PBEsol run on Cs2GeF2Cl4 (I4/mmm) finished: formation energy = -1.93 eV/atom
rev-vdW-DF2 run on Pb3O4 (P21/c) finished: formation energy = -1.12 eV/atom; vs observed: Pb3O4 (P42/mbc): formation enthalpy = -718.4 kJ/mol (298.15 K)
MACE-MPA-0+D3(BJ) (machine-learned potential) run on rhombohedral HfSeH2 (#166) finished: formation energy = -0.87 eV/atom
MACE-MPA-0 (machine-learned potential) run on triclinic SnSi3 (#1) finished: formation energy = 0.28 eV/atom
r2SCAN run on monoclinic RbK2Ag3C6 (#12) finished: formation energy = 0.26 eV/atom
r2SCAN run on Mg2Cd3S4Te (R3m) finished: formation energy = -1.01 eV/atom
PBEsol run on MgZn2O3 (P-3m1) finished: formation energy = -1.83 eV/atom
rVV10 run on trigonal AlAsSiS (#156) finished: formation energy = -0.54 eV/atom
PBEsol run on Cu8Au (Immm) finished: formation energy = 0.01 eV/atom
r2SCAN run on Sr2Hg4In2BiSb (Cm) finished: formation energy = -0.42 eV/atom
PBEsol run on HfZrTaWSi2 (Pmn21) finished: formation energy = -0.76 eV/atom
PET-OMat-S (machine-learned potential) run on tetragonal Yb4Ni8Sn3Pb (#123) finished: formation energy = -0.31 eV/atom
HSE06 run on Pt5Zn4Ga (P4/mmm) (remark: doubtful: it includes the strain energy of another functional's geometry) finished: formation energy = -0.73 eV/atom
BEEF-vdW run on TiPtO4 (I41md) (remark: doubtful: it includes the strain energy of another functional's geometry) finished: formation energy = -1.74 eV/atom
r2SCAN run on monoclinic KCdFBrCl (#6) finished: formation energy = -1.98 eV/atom
OFR2 run on Ba2SrMnO6 (Fm-3m) (remark: doubtful: it includes the strain energy of another functional's geometry) finished: formation energy = -2.31 eV/atom
r2SCAN+SOC run on La4HfAs5 (I4) (remark: doubtful: it includes the strain energy of another functional's geometry) finished: formation energy = -1.65 eV/atom
r2SCAN run on tetragonal Mg2Zr2Ti (#139) finished: formation energy = -0.02 eV/atom
r2SCAN run on cubic SrAu4In (#216) finished: formation energy = -0.45 eV/atom
r2SCAN run on GeSc2Te4 (I-4m2) finished: formation energy = -0.94 eV/atom
HSE06 run on Ti2Nb2C3N (R-3m) (remark: doubtful: it includes the strain energy of another functional's geometry) finished: formation energy = -1.07 eV/atom
HSE06 run on tetragonal MgCuAgI4 (#82) finished: formation energy = -0.79 eV/atom
MACE-MPA-0 (machine-learned potential) run on cubic WMnFeAl (#216) finished: formation energy = -0.22 eV/atom
MACE-MPA-0 (machine-learned potential) run on orthorhombic Nb5Mo (#65) finished: formation energy = -0.04 eV/atom